Calculated properties

Q: What does r2SCAN meta-GGA give for carbon at an interstitial site (C_{i}) in Ca-Pd compound CaPd7 [P6_3/mmc, no. 194]?
A: The C–host binding energy for a single guest atom is -0.07 eV and the lattice volume expansion due to a single carbon interstitial is 8.2 Å³.

Q: What does r2SCAN meta-GGA give for interstitial C in Pd13Ge2 [P-1]?
A: The C–host binding energy for a single guest atom is -0.56 eV, the lattice volume expansion due to a single carbon interstitial is 8.8 Å³ and the change in the cell's net magnetic moment due to a single carbon interstitial is 0.00 Bohr magnetons.

Q: What does r2SCAN meta-GGA give for carbon at an interstitial site (C_{i}) in C15b ZrNi5?
A: The C–host binding energy for a single guest atom is -0.80 eV, the lattice volume expansion due to a single carbon interstitial is 5.8 Å³ and the change in the cell's net magnetic moment due to a single carbon interstitial is -1.87 Bohr magnetons.

Q: What does r2SCAN meta-GGA give for carbon at an interstitial site (C_{i}) in lanthanum platinum boride La9Pt26B10 [I4mm, no. 107]?
A: The C–host binding energy for a single guest atom is 1.53 eV, the lattice volume expansion due to a single carbon interstitial is 3.6 Å³ and the change in the cell's net magnetic moment due to a single carbon interstitial is 0.00 Bohr magnetons.

Task: estimate the r2SCAN meta-GGA result for carbon at an interstitial site (C_{i}) in TiAl3-type TaPd3.
Answer: C–host binding energy for a single guest atom -1.28 eV, lattice volume expansion due to a single carbon interstitial 9.0 Å³ and change in the cell's net magnetic moment due to a single carbon interstitial 0.00 Bohr magnetons

Q: What does r2SCAN meta-GGA give for interstitial C in Ta4WNi15 [I4/m]?
A: The C–host binding energy for a single guest atom is -1.09 eV, the lattice volume expansion due to a single carbon interstitial is 9.1 Å³ and the change in the cell's net magnetic moment due to a single carbon interstitial is 0.00 Bohr magnetons.

Q: What does r2SCAN meta-GGA give for carbon at an interstitial site (C_{i}) in terbium nickel boride TbNi4B [P6/mmm, no. 191] (remark: 4f moments left out)?
A: The C–host binding energy for a single guest atom is -1.16 eV, the lattice volume expansion due to a single carbon interstitial is 9.0 Å³ and the change in the cell's net magnetic moment due to a single carbon interstitial is 0.00 Bohr magnetons.

Q: What does r2SCAN meta-GGA give for carbon at an interstitial site (C_{i}) in Ni6Ge2Si [P-62m, no. 189]?
A: The C–host binding energy for a single guest atom is -3.08 eV, the lattice volume expansion due to a single carbon interstitial is 9.5 Å³ and the change in the cell's net magnetic moment due to a single carbon interstitial is 0.00 Bohr magnetons.

Q: What does r2SCAN meta-GGA give for carbon at an interstitial site (C_{i}) in thulium nickel silicide Tm6Ni16Si7 [Fm-3m, no. 225] (remark: 4f moments left out)?
A: The C–host binding energy for a single guest atom is 0.32 eV, the lattice volume expansion due to a single carbon interstitial is 2.6 Å³ and the change in the cell's net magnetic moment due to a single carbon interstitial is 0.00 Bohr magnetons.

Q: What does r2SCAN meta-GGA give for carbon at an interstitial site (C_{i}) in Zr-Ni-In compound Zr3Ni12In [P-4m2, no. 115]?
A: The C–host binding energy for a single guest atom is -0.83 eV and the lattice volume expansion due to a single carbon interstitial is 7.1 Å³.

Task: estimate the r2SCAN meta-GGA result for carbon at an interstitial site (C_{i}) in Ni18Ge7Si2 [R3m, no. 160].
Answer: C–host binding energy for a single guest atom -2.97 eV, lattice volume expansion due to a single carbon interstitial 7.7 Å³ and change in the cell's net magnetic moment due to a single carbon interstitial 0.00 Bohr magnetons

Q: What does r2SCAN meta-GGA give for interstitial C in CaScPd6 [P4/mmm]?
A: The C–host binding energy for a single guest atom is 0.07 eV, the lattice volume expansion due to a single carbon interstitial is 5.4 Å³ and the change in the cell's net magnetic moment due to a single carbon interstitial is 0.00 Bohr magnetons.